With r2SCAN+rVV10, we obtain for the band of the N-C stretch of CH2 bonded to C and N (mixed with the N-C stretch of CH3 bonded to N; the higher in wavenumber of 2 such; one mode per cell) at the reacting site before the step (O)2Hf(NEtMe)2* + H2O → (O)2Hf(NEtMe)(OH)* + HNEtMe (earlier: Hf(NEtMe)4 binds at O-H and loses NEtMe as HNEtMe, then the grafted group loses NEtMe as HNEtMe to another O-H) on a-SiO₂ with 4.1 surface OH sites per nm² (lateral cell size 1.5 nm²) (remark: not checked against measurements; one small patch, and a learned potential made the glass) a per-cell infrared absorption intensity for light polarized normal to the surface of 0.6 km/mol.